{"compound": "LiInO2 (lithium indium oxide)", "space_group": "No. 141", "method": "DFT-PBEsol", "volume [Å³/atom]": 10.9}